single tungsten adatom at an A-type step, with its square microfacet, on Cu(111) by transition-state theory on r2SCAN+rVV10 (remark: this method missed its lab check on barriers; the adatom is metastable, as it's lower once it enters or rearranges the surface) => rate per path of descending the step by a hop (25 °C) 0.15 s⁻¹, rate per path of descending the step by a hop (100 °C) 61 s⁻¹, rate per path of descending the step by a hop (250 °C) 60000 s⁻¹, rate per path of descending the step by a hop (400 °C) 2.7e+06 s⁻¹
single tantalum adatom at an A-type step, with its square microfacet, on Pd(111) by transition-state theory on RPBE with PBEsol's prefactor (remark: the same calculation in r2SCAN+rVV10 missed its lab check on barriers; the adatom is metastable, as it's lower once it enters or rearranges the surface; the slab's magnetism may be an artefact) => rate per path of descending the step by a hop (25 °C) 5.2e-18 s⁻¹, rate per path of descending the step by a hop (100 °C) 4.6e-12 s⁻¹, rate per path of descending the step by a hop (250 °C) 2.8e-05 s⁻¹, rate per path of descending the step by a hop (400 °C) 0.16 s⁻¹
a single Mn adatom at a B step (with a triangular microfacet) of Re(0001) by transition-state theory on RPBE with r2SCAN+rVV10's prefactor (remark: the same calculation in r2SCAN+rVV10 missed its lab check on barriers) => rate per path of descending the step by a hop (25 °C) 1.2e+06 s⁻¹, rate per path of descending the step by a hop (100 °C) 2e+07 s⁻¹, rate per path of descending the step by a hop (250 °C) 4.8e+08 s⁻¹, rate per path of descending the step by a hop (400 °C) 2.8e+09 s⁻¹
lone aluminum adatom at a B step on Al(111) whose edge has magnesium in every second site by transition-state theory on RPBE with r2SCAN+rVV10's prefactor (remark: the same calculation in r2SCAN+rVV10 missed its lab check on barriers; the added element's arrangement is assumed) => rate per path of descending the step by a hop (25 °C) 210 s⁻¹, rate per path of descending the step by a hop (100 °C) 27000 s⁻¹, rate per path of descending the step by a hop (250 °C) 6.8e+06 s⁻¹, rate per path of descending the step by a hop (400 °C) 1.5e+08 s⁻¹
isolated Fe adatom at a close-packed step edge of Au(100) by transition-state theory on PBEsol with r2SCAN+rVV10's prefactor (remark: the same calculation in r2SCAN+rVV10 missed its lab check on barriers) => rate per path of descending the step by a hop (25 °C) 1.7e-10 s⁻¹, rate per path of descending the step by a hop (100 °C) 5.5e-06 s⁻¹, rate per path of descending the step by a hop (250 °C) 0.79 s⁻¹, rate per path of descending the step by a hop (400 °C) 570 s⁻¹
single iridium adatom at an A-type step, with its square microfacet, on Pt(111) by transition-state theory on RPBE with PBEsol's prefactor (remark: the same calculation in r2SCAN+rVV10 missed its lab check on barriers; functionals disagree on its spin) => rate per path of descending the step by a hop (25 °C) 1900 s⁻¹, rate per path of descending the step by a hop (100 °C) 130000 s⁻¹, rate per path of descending the step by a hop (250 °C) 1.5e+07 s⁻¹, rate per path of descending the step by a hop (400 °C) 2.2e+08 s⁻¹
single chromium adatom at an A-type step, with its square microfacet, on Co(0001) by transition-state theory on RPBE (remark: the same calculation in r2SCAN+rVV10 missed its lab check on barriers; functionals disagree on its spin) => rate per path of descending the step by a hop (25 °C) 60000 s⁻¹, rate per path of descending the step by a hop (100 °C) 1.9e+06 s⁻¹, rate per path of descending the step by a hop (250 °C) 9.5e+07 s⁻¹, rate per path of descending the step by a hop (400 °C) 8.4e+08 s⁻¹
a single In adatom at an A step (with a square microfacet) of Os(0001) by transition-state theory on RPBE with r2SCAN+rVV10's prefactor (remark: the same calculation in r2SCAN+rVV10 missed its lab check on barriers) => rate per path of descending the step by a hop (25 °C) 2e+09 s⁻¹, rate per path of descending the step by a hop (100 °C) 6.4e+09 s⁻¹, rate per path of descending the step by a hop (250 °C) 2.3e+10 s⁻¹
a single Pd adatom at a close-packed step of Ir(100) by transition-state theory on PBEsol with r2SCAN+rVV10's prefactor (remark: the same calculation in r2SCAN+rVV10 missed its lab check on barriers) => rate per path of descending the step by a hop (25 °C) 7.4e-08 s⁻¹, rate per path of descending the step by a hop (100 °C) 0.00065 s⁻¹, rate per path of descending the step by a hop (250 °C) 20 s⁻¹, rate per path of descending the step by a hop (400 °C) 6300 s⁻¹
isolated Zn adatom at a close-packed step edge of W(110) by transition-state theory on RPBE with r2SCAN+rVV10's prefactor (remark: the same calculation in r2SCAN+rVV10 missed its lab check on barriers) => rate per path of descending the step by a hop (25 °C) 2.5e+07 s⁻¹, rate per path of descending the step by a hop (100 °C) 2.5e+08 s⁻¹, rate per path of descending the step by a hop (250 °C) 3.4e+09 s⁻¹, rate per path of descending the step by a hop (400 °C) 1.5e+10 s⁻¹
a single Ta adatom at a B step (with a triangular microfacet) of Ru(0001) by transition-state theory on RPBE with PBEsol's prefactor (remark: the same calculation in r2SCAN+rVV10 missed its lab check on barriers; the prefactor is assumed, and may be tenfold off) => rate per path of descending the step by a hop (25 °C) 1.5e+06 s⁻¹, rate per path of descending the step by a hop (100 °C) 2.6e+07 s⁻¹, rate per path of descending the step by a hop (250 °C) 6.6e+08 s⁻¹, rate per path of descending the step by a hop (400 °C) 4e+09 s⁻¹
individual Fe adatom at the Hf(0001) B-step with triangular microfacets by transition-state theory on PBEsol (remark: the same calculation in r2SCAN+rVV10 missed its lab check on barriers; the adatom is metastable, as it's lower once it enters or rearranges the surface; a lower route may have been missed; functionals disagree on its spin) => rate per path of descending the step by a hop (25 °C) 1.7e-13 s⁻¹, rate per path of descending the step by a hop (100 °C) 2.1e-08 s⁻¹, rate per path of descending the step by a hop (250 °C) 0.013 s⁻¹, rate per path of descending the step by a hop (400 °C) 22 s⁻¹
one adsorbed Ti atom at a B-type step (triangular, {111}-like step face) on Ti(0001) by transition-state theory on r2SCAN+rVV10 with PBEsol's prefactor (remark: this method missed its lab check on barriers; functionals disagree on its spin) => rate per path of descending the step by a hop (25 °C) 1.7e-09 s⁻¹, rate per path of descending the step by a hop (100 °C) 3e-05 s⁻¹, rate per path of descending the step by a hop (250 °C) 2.1 s⁻¹, rate per path of descending the step by a hop (400 °C) 1000 s⁻¹
isolated Al adatom at a close-packed step edge of Rh(100) by transition-state theory on r2SCAN+rVV10 with PBEsol's prefactor (remark: this method missed its lab check on barriers; the program warned about an electronic state; the slab's magnetism may be an artefact) => rate per path of descending the step by a hop (25 °C) 2.6e-10 s⁻¹, rate per path of descending the step by a hop (100 °C) 8.7e-06 s⁻¹, rate per path of descending the step by a hop (250 °C) 1.2 s⁻¹, rate per path of descending the step by a hop (400 °C) 890 s⁻¹
a single Al adatom at a B step (with a triangular microfacet) of Ag(111) by transition-state theory on r2SCAN+rVV10 (remark: this method missed its lab check on barriers; the adatom is metastable, as it's lower once it enters or rearranges the surface) => rate per path of descending the step by a hop (25 °C) 180000 s⁻¹, rate per path of descending the step by a hop (100 °C) 5.2e+06 s⁻¹, rate per path of descending the step by a hop (250 °C) 2.4e+08 s⁻¹, rate per path of descending the step by a hop (400 °C) 2e+09 s⁻¹